Crystal; Space group; System; Theory; E_surf [J/m2]
tetragonal Fe3Ni2; I4/mmm; (103)-oriented surface; r2SCAN; 2.50